Simulation summary

When La2BiS in R-3m, No. 166 is calculated with PET-OMat-S (machine-learned potential), the elastic constant C44 is 47.61 GPa, the Poisson's ratio (Hill average) is 0.278, the longitudinal speed of sound in a polycrystal is 3.816 km/s, the transverse speed of sound in a polycrystal is 2.117 km/s and the elastic Debye temperature is 223.9 K. When Mn4AlC2As in P-6m2, No. 187 is calculated with r2SCAN (remark: doubtful), the elastic constant C44 is 98.21 GPa, the Poisson's ratio (Hill average) is 0.216, the longitudinal speed of sound in a polycrystal is 6.097 km/s, the transverse speed of sound in a polycrystal is 3.669 km/s and the elastic Debye temperature is 536.9 K.